Simulation summary

PBEsol on r2SCAN+rVV10 geometries predicts that a freestanding (111)-oriented cubic fluorite CeO2 (Fm-3m) film 6 cation layers thick (1×2, bare, 2 Gd for Ce and 1 O vacancy per cell (102 Å²), dopants in the cation layer just beneath the outermost one) (remark: the same calculation in r2SCAN+rVV10 missed its lab check) has a segregation energy from the film's middle (negative if favorable) of -0.157 eV per Gd.

LDA on r2SCAN+rVV10 geometries gives a free-standing (111) film of 6 cation layers cut from polar orthorhombic (Pca21) Hf0.5Zr0.5O2 (polar axis c, Hf and Zr in alternate planes, with 1 × (OH⁻ added on the positive face and H⁺ added on the negative face), doped with 2 Gd for Hf and 1 O vacancy per 45 Å² cell, dopants in the outermost cation layer at the polarization's positive face) (remark: the same calculation in r2SCAN+rVV10 missed its lab check; includes a lasting rearrangement of the host; the doped film is only metastable with the dopants in the middle) a segregation energy from the film's middle (negative if favorable) of -1.091 eV per Gd.

r2SCAN+rVV10 gives an isolated slab with 6 metal-atom layers built from bulk P21/c ZrO2 in the (-111) orientation (adsorbate-free, 2 Gd substituted for Zr and 1 O removed per 44 Å² cell, Gd one cation layer below the outermost) (remark: this method missed its lab check; includes a move of the O vacancy to the surface) a segregation energy from the film's middle (negative if favorable) of -0.545 eV per Gd.